compound & symmetry & method & result \\
\hline
InPt₇Pr₁₂ & I4/mcm, #140 & DFT (r2SCAN) & indium electric field gradient (Vzz) 11.2 ×10²¹ V/m²; EFG asymmetry parameter η at the In site 0.00; unsigned quadrupole coupling constant (QCC) of In 209 MHz; highest zero-field quadrupole resonance frequency of the In nuclei 34.9 MHz \\
GaTi₂ScN & P4/mmm, #123 & DFT (r2SCAN) & scandium electric field gradient (Vzz) -6.11 ×10²¹ V/m²; EFG asymmetry parameter η at the Sc site 0.02; unsigned quadrupole coupling constant (QCC) of Sc 32.5 MHz; highest zero-field quadrupole resonance frequency of the Sc nuclei 6.96 MHz; titanium electric field gradient (Vzz) -10.6 ×10²¹ V/m²; EFG asymmetry parameter η at the Ti site 0.28 \\
Mn₃CuCl₈ & C2/m, #12 & r2SCAN+U+rVV10 & copper electric field gradient (Vzz) 19.3 ×10²¹ V/m²; EFG asymmetry parameter η at the Cu site 0.06; unsigned quadrupole coupling constant (QCC) of Cu 103 MHz; highest zero-field quadrupole resonance frequency of the Cu nuclei 51.5 MHz \\
InCu₄Hf & F4̄3m, #216 & DFT (r2SCAN) & hafnium electric field gradient (Vzz) 0.00 ×10²¹ V/m²; copper electric field gradient (Vzz) -5.30 ×10²¹ V/m²; EFG asymmetry parameter η at the Cu site 0.00; unsigned quadrupole coupling constant (QCC) of Cu 28.2 MHz; highest zero-field quadrupole resonance frequency of the Cu nuclei 14.1 MHz; indium electric field gradient (Vzz) 0.00 ×10²¹ V/m² \\
Cd₂Na₂TeO₆ & C2/m, #12 & DFT (r2SCAN) & tellurium electric field gradient (Vzz) 2.30 ×10²¹ V/m²; EFG asymmetry parameter η at the Te site 0.10 \\
ZnRuFeNb & I4̄m2, #119 & DFT (r2SCAN) & ruthenium electric field gradient (Vzz) 1.78 ×10²¹ V/m²; EFG asymmetry parameter η at the Ru site 0.00; unsigned quadrupole coupling constant (QCC) of Ru 19.8 MHz; highest zero-field quadrupole resonance frequency of the Ru nuclei 5.95 MHz; zinc electric field gradient (Vzz) 0.09 ×10²¹ V/m²; EFG asymmetry parameter η at the Zn site 0.00 \\
InAu₂CuTe₄ & I4̄2m, #121 & r2SCAN+rVV10 & copper electric field gradient (Vzz) -0.43 ×10²¹ V/m²; EFG asymmetry parameter η at the Cu site 0.00; unsigned quadrupole coupling constant (QCC) of Cu 2.30 MHz; highest zero-field quadrupole resonance frequency of the Cu nuclei 1.15 MHz; indium electric field gradient (Vzz) 0.95 ×10²¹ V/m²; EFG asymmetry parameter η at the In site 0.00 \\
C20H10F2N2O2 & P21/c & r2SCAN+rVV10 & oxygen electric field gradient (Vzz) -15.4 ×10²¹ V/m²; EFG asymmetry parameter η at the O site 0.20; unsigned quadrupole coupling constant (QCC) of O 9.55 MHz; highest zero-field quadrupole resonance frequency of the O nuclei 2.84 MHz; nitrogen electric field gradient (Vzz) -6.44 ×10²¹ V/m²; EFG asymmetry parameter η at the N site 0.49 \\
C₉H₂₅NOPbSi₂ & P1̄, #2 & r2SCAN+rVV10 & nitrogen electric field gradient (Vzz) -3.51 ×10²¹ V/m²; EFG asymmetry parameter η at the N site 0.14; unsigned quadrupole coupling constant (QCC) of N 1.73 MHz; highest zero-field quadrupole resonance frequency of the N nuclei 1.36 MHz; lead electric field gradient (Vzz) -51.4 ×10²¹ V/m²; EFG asymmetry parameter η at the Pb site 0.75 \\
C13H5ClO9Ru3 & P-1 & r2SCAN+rVV10 & chlorine electric field gradient (Vzz) -15.2 ×10²¹ V/m²; EFG asymmetry parameter η at the Cl site 0.49; unsigned quadrupole coupling constant (QCC) of Cl 30.1 MHz; highest zero-field quadrupole resonance frequency of the Cl nuclei 15.6 MHz \\
Sr2Mn(CO3)F5 & P21/c & r2SCAN+U & manganese electric field gradient (Vzz) -8.03 ×10²¹ V/m²; EFG asymmetry parameter η at the Mn site 0.58; unsigned quadrupole coupling constant (QCC) of Mn 64.1 MHz; highest zero-field quadrupole resonance frequency of the Mn nuclei 18.2 MHz; carbon electric field gradient (Vzz) 2.98 ×10²¹ V/m²; EFG asymmetry parameter η at the C site 0.31 \\
In₆Pt₃Ca & P2₁/m, #11 & DFT (r2SCAN) & calcium electric field gradient (Vzz) 2.85 ×10²¹ V/m²; EFG asymmetry parameter η at the Ca site 0.22; unsigned quadrupole coupling constant (QCC) of Ca 2.81 MHz; highest zero-field quadrupole resonance frequency of the Ca nuclei 0.599 MHz \\
Cu₄Ca₂GeSi & P3̄m1, #164 & DFT (r2SCAN) & calcium electric field gradient (Vzz) -1.87 ×10²¹ V/m²; EFG asymmetry parameter η at the Ca site 0.00; unsigned quadrupole coupling constant (QCC) of Ca 1.84 MHz; highest zero-field quadrupole resonance frequency of the Ca nuclei 0.394 MHz; germanium electric field gradient (Vzz) 5.12 ×10²¹ V/m²; EFG asymmetry parameter η at the Ge site 0.00 \\
Zr₃Ge & P4₂/n, #86 & DFT (r2SCAN) & germanium electric field gradient (Vzz) 2.27 ×10²¹ V/m²; EFG asymmetry parameter η at the Ge site 0.75; unsigned quadrupole coupling constant (QCC) of Ge 10.8 MHz; highest zero-field quadrupole resonance frequency of the Ge nuclei 1.71 MHz \\
Bi₄PtPd₃Sr₂ & P4̄m2, #115 & r2SCAN+rVV10 & strontium electric field gradient (Vzz) -0.26 ×10²¹ V/m²; EFG asymmetry parameter η at the Sr site 0.71; unsigned quadrupole coupling constant (QCC) of Sr 1.94 MHz; highest zero-field quadrupole resonance frequency of the Sr nuclei 0.309 MHz \\
Cu₂Sb₂S₅ & C2/m, #12 & r2SCAN+rVV10 & copper electric field gradient (Vzz) 6.10 ×10²¹ V/m²; EFG asymmetry parameter η at the Cu site 0.89; unsigned quadrupole coupling constant (QCC) of Cu 32.4 MHz; highest zero-field quadrupole resonance frequency of the Cu nuclei 18.2 MHz; antimony electric field gradient (Vzz) -20.3 ×10²¹ V/m²; EFG asymmetry parameter η at the Sb site 0.03 \\
WEu₃O₆Cl₃ & P6₃/m, #176 & DFT (r2SCAN) & chlorine electric field gradient (Vzz) -3.66 ×10²¹ V/m²; EFG asymmetry parameter η at the Cl site 0.13; unsigned quadrupole coupling constant (QCC) of Cl 7.24 MHz; highest zero-field quadrupole resonance frequency of the Cl nuclei 3.63 MHz \\
Sn₃CuLa₂ & Fmmm, #69 & DFT (r2SCAN) & copper electric field gradient (Vzz) -0.43 ×10²¹ V/m²; EFG asymmetry parameter η at the Cu site 0.05; unsigned quadrupole coupling constant (QCC) of Cu 2.31 MHz; highest zero-field quadrupole resonance frequency of the Cu nuclei 1.16 MHz \\
Y₅Ge₂Sb₂ & Cmce, #64 & r2SCAN+rVV10 & germanium electric field gradient (Vzz) 4.93 ×10²¹ V/m²; EFG asymmetry parameter η at the Ge site 0.01; unsigned quadrupole coupling constant (QCC) of Ge 23.4 MHz; highest zero-field quadrupole resonance frequency of the Ge nuclei 3.90 MHz; antimony electric field gradient (Vzz) -4.11 ×10²¹ V/m²; EFG asymmetry parameter η at the Sb site 0.64 \\
Au₃CuCa & I4mm, #107 & DFT (r2SCAN) & calcium electric field gradient (Vzz) 1.76 ×10²¹ V/m²; EFG asymmetry parameter η at the Ca site 0.00; unsigned quadrupole coupling constant (QCC) of Ca 1.74 MHz; highest zero-field quadrupole resonance frequency of the Ca nuclei 0.373 MHz; copper electric field gradient (Vzz) -5.00 ×10²¹ V/m²; EFG asymmetry parameter η at the Cu site 0.00 \\
PbHgCl4 & C2/c & r2SCAN+rVV10 & lead electric field gradient (Vzz) 3.99 ×10²¹ V/m²; EFG asymmetry parameter η at the Pb site 0.88 \\
InAg₄Sc & F4̄3m, #216 & DFT (r2SCAN) & scandium electric field gradient (Vzz) 0.00 ×10²¹ V/m²; silver electric field gradient (Vzz) -9.74 ×10²¹ V/m²; EFG asymmetry parameter η at the Ag site 0.00; indium electric field gradient (Vzz) 0.00 ×10²¹ V/m² \\
ScPbCsI₆ & P312, #149 & r2SCAN+rVV10 & cesium electric field gradient (Vzz) -2.42 ×10²¹ V/m²; EFG asymmetry parameter η at the Cs site 0.00; unsigned quadrupole coupling constant (QCC) of Cs 0.201 MHz; highest zero-field quadrupole resonance frequency of the Cs nuclei 0.043 MHz; lead electric field gradient (Vzz) 1.04 ×10²¹ V/m²; EFG asymmetry parameter η at the Pb site 0.00 \\
Ca2Cu4ZnGe3 & P-4m2 & DFT (r2SCAN) & calcium electric field gradient (Vzz) 1.07 ×10²¹ V/m²; EFG asymmetry parameter η at the Ca site 0.40; unsigned quadrupole coupling constant (QCC) of Ca 1.05 MHz; highest zero-field quadrupole resonance frequency of the Ca nuclei 0.222 MHz; zinc electric field gradient (Vzz) 0.44 ×10²¹ V/m²; EFG asymmetry parameter η at the Zn site 0.00 \\